Simulation summary

Compound	System	Functional	Remark	Zr self-force constant along the softest principal axis [eV/Å²]	Intermediate principal value of the onsite force-constant tensor Φii of the zirconium atom [eV/Å²]	on-site force constant of Zr along the stiffest direction [eV/Å²]
wurtzite aluminium nitride	Zr atom occupying an Al lattice site, q = -1, spin state 2S = 2	HSE06	from a small supercell, whose images affect the defect strongly	12.7	25.3	25.3
B1 magnesium monoxide	Zr atom occupying a Mg lattice site, net charge: +1, unpaired electrons: 1	r2SCAN	-	23.5	25.8	25.8